{"formula": "Cu on Rh(111) at 100 Pa and 250 °C", "xc": "Our DFT code (PBE)", "remark": "counted from water less hydrogen", "energy of oxygen in the adsorbed state [eV]": 0.65}
{"formula": "Pt on Ir(111) at 10000 Pa and 300 °C", "xc": "RPBE", "remark": "counted from water less hydrogen", "energy of oxygen in the adsorbed state [eV]": 2.00}
{"formula": "osmium on rhenium on rhodium (111) at a temperature of 80 °C and a pressure of 10000 Pa", "xc": "RPBE", "remark": "counted from water less hydrogen", "energy of oxygen in the adsorbed state [eV]": -0.03}
{"formula": "Ir3Re/Os(0001) at +0.5% strain, 25 °C, 100 Pa", "xc": "VASP (RPBE)", "remark": "counted from water less hydrogen", "energy of oxygen in the adsorbed state [eV]": 0.40}
{"formula": "Cu₃In overlayer on Rh(111) (190 °C, 10000 Pa)", "xc": "Our DFT code (PBE)", "remark": "counted from water less hydrogen", "energy of oxygen in the adsorbed state [eV]": 1.13}
{"formula": "Pt/Ru(0001) (ε = −1.5%, T = 300 °C, p = 100 Pa)", "xc": "Our DFT code (PBE)", "remark": "counted from water less hydrogen", "energy of oxygen in the adsorbed state [eV]": 1.93}
{"formula": "Cu on Pd(111) at 10000 Pa and 85 °C", "xc": "Our DFT code (PBE)", "remark": "counted from water less hydrogen", "energy of oxygen in the adsorbed state [eV]": 0.61}
{"formula": "Pt/Pd/Au(111) at −2% strain, 300 °C, 100 Pa", "xc": "Our DFT code (PBE)", "remark": "counted from water less hydrogen", "energy of oxygen in the adsorbed state [eV]": 0.79}
{"formula": "−2% strained Rh₃Pt/Ru(0001) surface at 10000 Pa and 320 °C", "xc": "RPBE", "remark": "counted from water less hydrogen", "energy of oxygen in the adsorbed state [eV]": 0.83}
{"formula": "Os(0001) at +2% strain, 38 °C, 100 Pa", "xc": "RPBE", "remark": "counted from water less hydrogen", "energy of oxygen in the adsorbed state [eV]": -0.20}
{"formula": "Cu(111) (ε = −1%, T = 165 °C, p = 10000 Pa)", "xc": "VASP (RPBE)", "remark": "counted from water less hydrogen", "energy of oxygen in the adsorbed state [eV]": 1.08}
{"formula": "(111) surface of rhodium at 100 Pa and 250 °C", "xc": "VASP (RPBE)", "remark": "counted from water less hydrogen", "energy of oxygen in the adsorbed state [eV]": 0.75}
{"formula": "Pt(111) (ε = +2%, T = 400 °C, p = 100 Pa)", "xc": "Our DFT code (PBE)", "remark": "counted from water less hydrogen", "energy of oxygen in the adsorbed state [eV]": 1.04}
{"formula": "Au(111) (ε = +2%, T = 300 °C, p = 100 Pa)", "xc": "VASP (RPBE)", "remark": "counted from water less hydrogen", "energy of oxygen in the adsorbed state [eV]": 2.42}
{"formula": "slab of platinum on iridium on gold (111) strained by +1% and held at 100 Pa and 70 °C", "xc": "RPBE", "remark": "counted from water less hydrogen", "energy of oxygen in the adsorbed state [eV]": 1.13}
{"formula": "−2% strained Ag₃Pd/Ag(111) surface at 100 Pa and 25 °C", "xc": "Our DFT code (PBE)", "remark": "counted from water less hydrogen", "energy of oxygen in the adsorbed state [eV]": 2.03}